formula; symmetry; system; functional; remark; result
isolated neutral Na–Zn atom pair; -; lowest state found, V(r)/(Z_1Z_2e²/4πε_0r); scalar-relativistic r²SCAN; not checked against measurements; "screening function φ(1 Å) 0.0113; screening function φ(1.1 Å) 0.00788; screening function φ(1.2 Å) 0.00564; screening function φ(1.3 Å) 0.00417; screening function φ(1.4 Å) 0.00316; screening function φ(1.5 Å) 0.00245"
ZnGaInO₄; P2/m, #10; substitutional aluminum impurity at the gallium site neighboring a substitutional fluorine impurity at the oxygen site, Ga and Zn ordered in rows, charge +1, on the O site with 1 Ga at 1.94 Å and 3 In at 2.21 to 2.23 Å, atom: O with 1 Al at 1.79 Å, 1 Ga at 1.91 Å and 1 Zn at 2.01 Å, 1.8 Å from the defect; PBEsol ΔSCF on r²SCAN geometries; such values missed their lab check; "O 1s XPS chemical shift vs. the equivalent site in the defect-free crystal 0.31 eV; O 1s core-level binding energy shift relative to the average over O sites in the perfect crystal 0.57 eV"
the gas-phase dissociative electron attachment e⁻ + VO(OiPr) → VO + OiPr⁻; -; -; B2GP-PLYP-D3(BJ)//ωB97X-D3(BJ); not checked against measurements; minimum energy thermochemically required for the reaction at 0 K 2.31 eV
gas-phase reaction Ge(hfac)2 + H2O → Ge(OH)(hfac) + Hhfac; -; hfac: hexafluoroacetylacetonato; transition-state theory on ωB97M-V//PBE0-D3(BJ); "not checked against measurements; the saddle lies below the separated products; the reactants first form a complex; the barrier from the reactants' complex may be much higher"; "log10 of the pseudo-first-order rate coefficient (s⁻¹) at 200 °C under 100 Pa of the co-reactant 2.0; log10 of the pseudo-first-order rate coefficient (s⁻¹) at 300 °C under 100 Pa of the co-reactant 2.0; log10 of the pseudo-first-order rate coefficient (s⁻¹) at 400 °C under 100 Pa of the co-reactant 2.0"